Relaxed structures from a DFT study of the reaction Zn-O-H* + LaCp3 → Zn-O-La(C5H5)2* + CpH (next cycle's ligand exchange; following O-H* + ZnMe2 → O-ZnMe* + CH4 and then O-ZnMe* + H2O → O-Zn(OH)* + CH4; the grafted Zn is bonded to one O and one OH of the surface) on α-cristobalite SiO2(101) with 4.9 single silanols per nm²

They can include metastable forms, forms that only their symmetry keeps from distorting, and reference structures, such as a clean host or a free molecule. Many lattices were held, and may come from another functional. Learned potentials proposed many of the starting structures, and made any amorphous part.

A slab (10 C, 25 H, 1 La, 65 O, 32 Si and 1 Zn atoms), relaxed in r2SCAN+rVV10 with the first 40 atoms held:
134
Lattice="12.8567 0 0 -2.0524 12.6918 0 0 0 27.5" pbc="T T F"
H 7.08 2.814 6
H 3.353 5.987 6
H -0.375 9.16 6
H 8.755 12.333 6
H 1.73 0.184 6.474
H 10.859 3.357 6.474
H 7.132 6.53 6.474
H 3.405 9.703 6.474
O 5.86 1.102 7.332
O 2.133 4.275 7.332
O 11.262 7.448 7.332
O 7.535 10.621 7.332
Si 6.589 2.542 7.355
Si 2.862 5.715 7.355
Si -0.866 8.888 7.355
Si 8.264 12.061 7.355
Si 2.254 0.294 7.843
O 9.266 0.518 7.774
Si 11.383 3.467 7.843
O 5.539 3.691 7.774
Si 7.656 6.64 7.843
O 1.812 6.864 7.774
Si 3.929 9.813 7.843
O 10.942 10.037 7.774
O 0 2.816 7.898
O 9.129 5.989 7.898
O 5.402 9.162 7.898
O 1.675 12.335 7.898
Si 5.232 0.017 8.345
O 2.383 1.84 8.29
Si 1.505 3.19 8.345
O 11.512 5.013 8.29
Si 10.634 6.363 8.345
O 7.785 8.186 8.29
Si 6.907 9.536 8.345
O 4.058 11.358 8.29
O 7.806 2.577 8.414
O 4.078 5.75 8.414
O 0.351 8.923 8.414
O 9.48 12.096 8.414
Si 9.103 1.721 8.848
O 10.41 2.671 8.868
Si 5.378 4.894 8.852
O 6.682 5.847 8.867
Si 1.652 8.067 8.855
O 2.956 9.02 8.865
Si 10.776 11.238 8.857
O -0.774 12.19 8.866
O 5.308 0.613 9.836
O 1.517 3.805 9.838
O 10.686 7.012 9.82
O 6.912 10.182 9.825
O 8.861 1.171 10.346
O 5.186 4.33 10.359
O 1.475 7.494 10.356
O 10.536 10.687 10.355
O 9.233 5.302 11.158
Si 4.615 0.395 11.271
O 0.094 2.137 11.304
Si 0.889 3.549 11.3
Si 10.011 6.725 11.25
O 5.468 8.526 11.257
Si 6.266 9.938 11.279
O 1.728 11.71 11.298
O 3.646 1.671 11.499
O 8.976 7.912 11.599
O -0.121 4.758 11.662
O 5.258 11.144 11.654
Si 9.39 1.35 11.862
Si 5.697 4.552 11.878
Si 1.946 7.734 11.89
Si 11.057 10.834 11.884
O 10.846 0.681 11.999
O -0.329 10.201 12.007
O 7.168 3.923 12.099
O 3.41 7.093 12.152
O 9.555 2.912 12.281
Si 8.721 4.296 12.324
O 5.807 6.112 12.27
O 2.059 9.29 12.272
O -1.697 12.388 12.341
O 5.748 0.414 12.435
Si 12.369 1.069 12.386
O 2.075 3.558 12.403
O 11.148 6.697 12.399
Si 4.954 7.483 12.391
O 7.446 9.925 12.383
Si 1.178 10.65 12.423
Si 3.418 2.709 12.714
Si 8.749 9.04 12.744
O 8.337 0.623 12.846
Si -0.347 5.914 12.779
O 0.898 6.937 12.837
O 10.031 10.017 12.839
Si 5.046 12.275 12.8
O 4.665 3.774 12.871
O 8.93 5.054 13.754
O 12.507 1.677 13.887
O 5.16 8.142 13.868
O 1.288 11.232 13.893
H 12.152 2.559 14.045
O 3.364 1.945 14.116
H 9.756 4.896 14.228
O -0.618 5.221 14.228
H 6.08 8.229 14.162
O 8.382 8.304 14.152
H 2.572 5.419 14.29
H 8.723 7.407 14.266
H 4.607 10.701 14.319
O 4.895 11.62 14.274
H 7.578 2.726 14.617
Zn 3.507 0.119 14.74
H 0.108 5.196 14.871
C 2.578 5.118 15.331
H 1.193 3.359 15.375
C 7.25 2.963 15.622
H 7.153 5.192 15.62
C 1.824 4.062 15.907
La 4.476 3.126 15.954
C 7.017 4.259 16.151
H 4.033 6.543 16.226
O 3.942 0.794 16.448
C 3.362 5.702 16.352
H 7.073 0.947 16.535
C 6.983 2.022 16.636
H 4.32 0.184 17.086
C 2.149 3.997 17.281
C 6.615 4.111 17.496
C 3.101 5.007 17.554
C 6.58 2.73 17.794
H 1.739 3.294 17.995
H 6.376 4.916 18.179
H 3.533 5.226 18.522
H 6.325 2.293 18.752

A slab (10 C, 25 H, 1 La, 65 O, 32 Si and 1 Zn atoms), relaxed in r2SCAN+rVV10 with the first 40 atoms held:
134
Lattice="12.8567 0 0 -2.0524 12.6918 0 0 0 27.5" pbc="T T F"
H 7.08 2.814 6
H 3.353 5.987 6
H -0.375 9.16 6
H 8.755 12.333 6
H 1.73 0.184 6.474
H 10.859 3.357 6.474
H 7.132 6.53 6.474
H 3.405 9.703 6.474
O 5.86 1.102 7.332
O 2.133 4.275 7.332
O 11.262 7.448 7.332
O 7.535 10.621 7.332
Si 6.589 2.542 7.355
Si 2.862 5.715 7.355
Si -0.866 8.888 7.355
Si 8.264 12.061 7.355
Si 2.254 0.294 7.843
O 9.266 0.518 7.774
Si 11.383 3.467 7.843
O 5.539 3.691 7.774
Si 7.656 6.64 7.843
O 1.812 6.864 7.774
Si 3.929 9.813 7.843
O 10.942 10.037 7.774
O 0 2.816 7.898
O 9.129 5.989 7.898
O 5.402 9.162 7.898
O 1.675 12.335 7.898
Si 5.232 0.017 8.345
O 2.383 1.84 8.29
Si 1.505 3.19 8.345
O 11.512 5.013 8.29
Si 10.634 6.363 8.345
O 7.785 8.186 8.29
Si 6.907 9.536 8.345
O 4.058 11.358 8.29
O 7.806 2.577 8.414
O 4.078 5.75 8.414
O 0.351 8.923 8.414
O 9.48 12.096 8.414
Si 9.103 1.72 8.847
O 10.41 2.671 8.868
Si 5.38 4.894 8.855
O 6.682 5.849 8.867
Si 1.652 8.067 8.855
O 2.955 9.021 8.864
Si 10.776 11.237 8.853
O -0.776 12.191 8.867
O 5.317 0.616 9.835
O 1.486 3.802 9.844
O 10.68 7.03 9.81
O 6.915 10.188 9.823
O 8.875 1.15 10.34
O 10.533 10.663 10.341
O 5.205 4.337 10.369
O 1.478 7.494 10.355
O 9.244 5.323 11.164
Si 10.005 6.754 11.241
Si 4.609 0.415 11.264
Si 0.885 3.585 11.328
O 5.459 8.545 11.254
Si 6.262 9.953 11.274
O 1.701 11.743 11.291
O 0.094 2.171 11.373
O 3.661 1.708 11.475
O 8.956 7.934 11.582
O 5.257 11.165 11.641
O -0.105 4.803 11.707
Si 9.389 1.353 11.858
Si 5.714 4.572 11.889
Si 1.949 7.756 11.885
Si 11.059 10.823 11.865
O 10.839 0.67 12.04
O -0.327 10.193 11.999
O 7.186 3.96 12.136
O 9.557 2.916 12.239
O 3.409 7.11 12.157
O 2.079 9.319 12.236
Si 8.749 4.31 12.332
O 5.808 6.135 12.271
O -1.696 12.384 12.292
O 5.733 0.42 12.439
Si 12.367 1.064 12.398
O 2.1 3.597 12.397
O 11.148 6.768 12.378
Si 4.952 7.504 12.392
O 7.437 9.944 12.385
Si 1.176 10.662 12.408
Si 3.43 2.731 12.702
Si 8.741 9.054 12.735
O 8.325 0.641 12.845
Si -0.361 5.979 12.801
O 0.896 6.992 12.846
O 10.027 10.029 12.833
Si 5.038 12.286 12.793
O 4.683 3.789 12.882
O 9.008 5.034 13.769
O 12.51 1.723 13.88
O 5.163 8.17 13.866
O 1.282 11.234 13.883
O 3.372 1.945 14.092
O 8.376 8.323 14.146
H 9.889 4.94 14.161
H 6.083 8.233 14.164
O -0.709 5.385 14.269
H 2.604 5.526 14.289
H 8.764 7.451 14.295
H 4.65 10.686 14.299
O 4.884 11.621 14.263
H 12.111 1.258 14.619
Zn 3.589 0.122 14.704
H 7.655 2.736 14.709
H 0.013 5.125 14.86
H 1.199 3.411 15.209
C 2.584 5.165 15.31
H 7.184 5.23 15.605
C 7.279 3.004 15.689
C 1.816 4.079 15.802
La 4.487 3.164 15.909
C 7.021 4.316 16.162
H 3.999 6.546 16.329
O 4.025 0.814 16.404
C 3.328 5.698 16.386
H 7.067 1.021 16.665
C 6.972 2.098 16.724
H 4.45 0.225 17.031
C 2.095 3.942 17.181
C 6.565 4.215 17.494
C 3.032 4.939 17.541
C 6.519 2.845 17.838
H 1.666 3.202 17.846
H 6.294 5.042 18.137
H 3.43 5.108 18.533
H 6.223 2.441 18.799

A slab (10 C, 25 H, 1 La, 65 O, 32 Si and 1 Zn atoms), relaxed in r2SCAN+rVV10 with the first 40 atoms held:
134
Lattice="12.8567 0 0 -2.0524 12.6918 0 0 0 27.5" pbc="T T F"
H 7.08 2.814 6
H 3.353 5.987 6
H -0.375 9.16 6
H 8.755 12.333 6
H 1.73 0.184 6.474
H 10.859 3.357 6.474
H 7.132 6.53 6.474
H 3.405 9.703 6.474
O 5.86 1.102 7.332
O 2.133 4.275 7.332
O 11.262 7.448 7.332
O 7.535 10.621 7.332
Si 6.589 2.542 7.355
Si 2.862 5.715 7.355
Si -0.866 8.888 7.355
Si 8.264 12.061 7.355
Si 2.254 0.294 7.843
O 9.266 0.518 7.774
Si 11.383 3.467 7.843
O 5.539 3.691 7.774
Si 7.656 6.64 7.843
O 1.812 6.864 7.774
Si 3.929 9.813 7.843
O 10.942 10.037 7.774
O 0 2.816 7.898
O 9.129 5.989 7.898
O 5.402 9.162 7.898
O 1.675 12.335 7.898
Si 5.232 0.017 8.345
O 2.383 1.84 8.29
Si 1.505 3.19 8.345
O 11.512 5.013 8.29
Si 10.634 6.363 8.345
O 7.785 8.186 8.29
Si 6.907 9.536 8.345
O 4.058 11.358 8.29
O 7.806 2.577 8.414
O 4.078 5.75 8.414
O 0.351 8.923 8.414
O 9.48 12.096 8.414
Si 9.103 1.719 8.846
O 10.409 2.67 8.868
Si 5.38 4.894 8.855
O 6.682 5.849 8.866
Si 1.652 8.068 8.855
O 2.955 9.021 8.864
Si 10.776 11.236 8.853
O -0.776 12.192 8.866
O 5.319 0.619 9.835
O 1.486 3.798 9.845
O 10.674 7.034 9.808
O 6.913 10.19 9.821
O 8.869 1.143 10.336
O 10.541 10.659 10.341
O 5.211 4.341 10.372
O 1.478 7.494 10.355
O 9.236 5.326 11.158
Si 9.997 6.758 11.238
O 5.451 8.548 11.249
Si 4.598 0.415 11.256
Si 0.876 3.585 11.327
Si 6.256 9.954 11.27
O 1.692 11.742 11.268
O 0.065 2.182 11.37
O 3.66 1.712 11.478
O 8.948 7.937 11.58
O 5.248 11.165 11.635
O -0.103 4.814 11.7
Si 9.38 1.35 11.854
Si 5.712 4.581 11.894
Si 1.943 7.761 11.886
Si 11.058 10.825 11.868
O 10.828 0.665 12.038
O -0.328 10.201 12.023
O 9.55 2.914 12.225
O 7.183 3.972 12.156
O 3.403 7.115 12.165
O 2.077 9.326 12.231
Si 8.753 4.313 12.331
O 5.803 6.145 12.276
O -1.705 12.388 12.285
O 5.71 0.408 12.449
Si 12.355 1.065 12.394
O 2.087 3.583 12.401
O 11.143 6.777 12.371
Si 4.945 7.511 12.393
O 7.428 9.947 12.384
Si 1.181 10.674 12.406
Si 3.425 2.731 12.71
Si 8.733 9.058 12.733
O 8.308 0.643 12.839
Si -0.368 5.985 12.796
O 0.887 7.001 12.846
O 10.021 10.031 12.832
Si 5.028 12.282 12.788
O 4.67 3.803 12.882
O 9.04 5.033 13.761
O 12.5 1.718 13.878
O 5.163 8.188 13.862
O 1.315 11.27 13.868
O 3.387 1.949 14.102
H 9.927 4.942 14.142
O 8.36 8.331 14.145
H 6.084 8.236 14.162
O -0.729 5.384 14.258
H 2.465 5.496 14.269
H 8.77 7.475 14.323
H 4.683 10.664 14.287
O 4.859 11.612 14.257
Zn 3.85 0.135 14.643
H 12.267 1.169 14.631
H -0.014 5.09 14.844
H 7.724 2.87 14.927
H 1.175 3.296 15.156
H 6.981 5.443 15.206
C 2.451 5.128 15.287
C 7.28 3.315 15.81
C 1.75 3.989 15.761
La 4.486 3.259 15.892
C 6.882 4.67 15.958
O 4.469 0.842 16.275
H 3.757 6.593 16.332
C 3.143 5.702 16.376
H 5.05 0.289 16.803
C 7.009 2.65 17.021
C 2.024 3.859 17.141
H 7.213 1.607 17.228
C 6.376 4.834 17.264
C 2.887 4.914 17.52
H 5.998 5.754 17.689
H 1.633 3.091 17.799
C 6.439 3.584 17.919
H 3.265 5.098 18.517
H 6.138 3.385 18.941

A slab (10 C, 25 H, 1 La, 65 O, 32 Si and 1 Zn atoms), relaxed in r2SCAN+rVV10 with the first 40 atoms held:
134
Lattice="12.8567 0 0 -2.0524 12.6918 0 0 0 27.5" pbc="T T F"
H 7.08 2.814 6
H 3.353 5.987 6
H -0.375 9.16 6
H 8.755 12.333 6
H 1.73 0.184 6.474
H 10.859 3.357 6.474
H 7.132 6.53 6.474
H 3.405 9.703 6.474
O 5.86 1.102 7.332
O 2.133 4.275 7.332
O 11.262 7.448 7.332
O 7.535 10.621 7.332
Si 6.589 2.542 7.355
Si 2.862 5.715 7.355
Si -0.866 8.888 7.355
Si 8.264 12.061 7.355
Si 2.254 0.294 7.843
O 9.266 0.518 7.774
Si 11.383 3.467 7.843
O 5.539 3.691 7.774
Si 7.656 6.64 7.843
O 1.812 6.864 7.774
Si 3.929 9.813 7.843
O 10.942 10.037 7.774
O 0 2.816 7.898
O 9.129 5.989 7.898
O 5.402 9.162 7.898
O 1.675 12.335 7.898
Si 5.232 0.017 8.345
O 2.383 1.84 8.29
Si 1.505 3.19 8.345
O 11.512 5.013 8.29
Si 10.634 6.363 8.345
O 7.785 8.186 8.29
Si 6.907 9.536 8.345
O 4.058 11.358 8.29
O 7.806 2.577 8.414
O 4.078 5.75 8.414
O 0.351 8.923 8.414
O 9.48 12.096 8.414
Si 5.378 4.896 8.839
Si 9.106 1.721 8.853
O 10.409 2.675 8.867
O 6.68 5.85 8.868
Si 1.649 8.067 8.854
O 2.959 9.015 8.866
Si 10.779 11.235 8.856
O -0.775 12.193 8.866
O 5.305 0.635 9.839
O 1.51 3.808 9.839
O 10.679 6.99 9.829
O 6.906 10.157 9.839
O 5.159 4.309 10.322
O 1.437 7.502 10.349
O 10.57 10.644 10.343
O 8.908 1.162 10.356
Si 4.581 0.345 11.244
O 1.786 11.611 11.19
O 0.058 2.141 11.27
Si 0.858 3.551 11.293
O 9.194 5.359 11.259
Si 10.027 6.751 11.279
Si 6.293 9.922 11.308
O 5.513 8.505 11.35
O 3.556 1.547 11.57
O 9.021 7.972 11.603
O -0.141 4.765 11.658
O 5.264 11.122 11.666
Si 5.673 4.478 11.84
Si 9.392 1.374 11.888
Si 1.948 7.699 11.874
Si -1.751 10.832 11.865
O 7.148 3.855 12.021
O 3.413 7.025 12.036
O -0.284 10.199 12.037
O 10.84 0.706 12.121
O -1.662 12.402 12.235
O 9.532 2.932 12.292
O 5.782 6.032 12.285
O 2.093 9.245 12.298
Si 12.393 1.071 12.38
O 2.037 3.525 12.405
Si 8.667 4.293 12.362
O 11.173 6.724 12.416
Si 4.938 7.409 12.389
O 7.478 9.954 12.406
Si 1.242 10.632 12.398
O 5.687 0.355 12.465
Si 3.367 2.664 12.738
O 8.297 0.638 12.83
O 4.646 3.664 12.777
Si -0.335 5.906 12.802
O 0.929 6.907 12.845
Si 8.8 9.082 12.763
Si 5.041 12.263 12.789
O 10.08 10.057 12.853
O 1.416 11.341 13.805
O 12.554 1.693 13.872
O 8.85 4.901 13.86
O 5.124 8.062 13.88
H 8.751 5.852 13.997
H 0.6 1.804 14.195
O 3.223 1.939 14.166
H 3.318 5.438 14.242
O 8.549 8.304 14.175
O -0.451 5.266 14.286
H 4.732 10.657 14.31
O 4.857 11.614 14.273
Zn 4.234 0.179 14.432
H 11.64 4.707 14.453
H 7.65 8.379 14.515
H 4.832 7.482 14.601
H 5.902 4.955 14.918
C 3.728 5.393 15.245
C 5.08 5.14 15.599
O 5.194 0.976 15.852
H 1.371 0.235 16.042
H 5.971 0.463 16.091
H 0.257 2.673 16.327
La 3.681 2.795 16.384
C 2.986 5.551 16.438
H 1.924 5.756 16.492
C 1.586 0.947 16.831
C 1.003 2.231 16.977
C 5.163 5.139 17.01
C 3.869 5.39 17.527
H 6.067 4.994 17.591
C 2.475 0.748 17.907
H 1.019 12.553 18.079
C 1.525 2.816 18.151
H 1.263 3.79 18.544
H 3.608 5.467 18.575
C 2.445 1.906 18.721
H 3.002 2.055 19.639

A slab (10 C, 25 H, 1 La, 65 O, 32 Si and 1 Zn atoms), relaxed in r2SCAN+rVV10 with the first 40 atoms held:
134
Lattice="12.8567 0 0 -2.0524 12.6918 0 0 0 27.5" pbc="T T F"
H 7.08 2.814 6
H 3.353 5.987 6
H -0.375 9.16 6
H 8.755 12.333 6
H 1.73 0.184 6.474
H 10.859 3.357 6.474
H 7.132 6.53 6.474
H 3.405 9.703 6.474
O 5.86 1.102 7.332
O 2.133 4.275 7.332
O 11.262 7.448 7.332
O 7.535 10.621 7.332
Si 6.589 2.542 7.355
Si 2.862 5.715 7.355
Si -0.866 8.888 7.355
Si 8.264 12.061 7.355
Si 2.254 0.294 7.843
O 9.266 0.518 7.774
Si 11.383 3.467 7.843
O 5.539 3.691 7.774
Si 7.656 6.64 7.843
O 1.812 6.864 7.774
Si 3.929 9.813 7.843
O 10.942 10.037 7.774
O 0 2.816 7.898
O 9.129 5.989 7.898
O 5.402 9.162 7.898
O 1.675 12.335 7.898
Si 5.232 0.017 8.345
O 2.383 1.84 8.29
Si 1.505 3.19 8.345
O 11.512 5.013 8.29
Si 10.634 6.363 8.345
O 7.785 8.186 8.29
Si 6.907 9.536 8.345
O 4.058 11.358 8.29
O 7.806 2.577 8.414
O 4.078 5.75 8.414
O 0.351 8.923 8.414
O 9.48 12.096 8.414
Si 9.103 1.72 8.846
Si 5.377 4.895 8.847
O 10.409 2.672 8.868
O 6.682 5.847 8.868
Si 1.651 8.067 8.85
O 2.956 9.019 8.865
Si 10.778 11.238 8.858
O -0.774 12.193 8.864
O 5.308 0.638 9.837
O 1.525 3.795 9.843
O 10.663 6.971 9.844
O 6.923 10.173 9.827
O 8.87 1.143 10.334
O 5.161 4.321 10.339
O 1.456 7.485 10.342
O 10.565 10.68 10.357
O 1.771 11.64 11.197
Si 4.598 0.357 11.25
O 0.062 2.135 11.287
Si 0.882 3.53 11.296
O 9.213 5.314 11.284
Si 10.014 6.723 11.299
O 5.511 8.482 11.261
Si 6.302 9.896 11.284
O 3.605 1.581 11.59
O -0.126 4.745 11.651
O 9.014 7.936 11.652
O 5.264 11.085 11.657
Si 9.391 1.332 11.851
Si 5.677 4.494 11.86
Si 1.973 7.704 11.862
Si 11.098 10.845 11.883
O 10.841 0.654 12.018
O 7.135 3.821 12.035
O -0.289 10.206 12.019
O 3.435 7.044 12.063
O 9.54 2.889 12.261
O 5.814 6.047 12.289
O 2.1 9.255 12.261
O -1.674 12.403 12.318
Si 12.366 1.067 12.384
O 2.046 3.52 12.42
Si 8.658 4.244 12.368
O 11.169 6.674 12.438
Si 4.975 7.424 12.37
O 7.474 9.917 12.388
Si 1.236 10.632 12.382
O 5.711 0.328 12.464
O 8.313 0.6 12.817
Si 3.386 2.68 12.772
O 4.64 3.717 12.824
Si -0.309 5.895 12.771
O 0.932 6.922 12.827
Si 8.8 9.074 12.796
Si 5.057 12.215 12.784
O 10.081 10.048 12.854
O 1.405 11.295 13.811
O 12.502 1.678 13.883
O 8.694 4.848 13.873
O 5.25 8.017 13.863
H 12.325 2.616 14.021
H 9.445 5.382 14.149
H 4.904 8.89 14.087
O 3.283 1.93 14.186
O -0.455 5.16 14.223
O 4.904 11.465 14.215
O 8.594 8.409 14.258
Zn 4.199 0.149 14.418
H 7.695 8.115 14.448
H 2.558 5.042 14.468
H 0.086 5.522 14.932
H 6.14 1.478 14.971
H 4.68 12.02 14.98
H 5.069 5.482 15.287
O 5.558 0.962 15.546
C 2.901 5.017 15.495
H 0.933 0.644 15.926
C 4.228 5.24 15.926
H 0.986 11.692 16.179
La 3.753 2.502 16.448
C 2.107 4.768 16.64
C 1.652 0.653 16.737
H 1.048 4.533 16.656
C 0.755 12.529 16.831
C 4.252 5.134 17.336
C 2.941 4.844 17.779
C 1.614 1.482 17.876
C 3.479 0.166 18.035
H 5.119 5.279 17.97
H 0.848 2.211 18.106
H 2.335 12.395 18.399
C 2.745 1.182 18.68
H 2.627 4.713 18.807
H 2.988 1.639 19.632
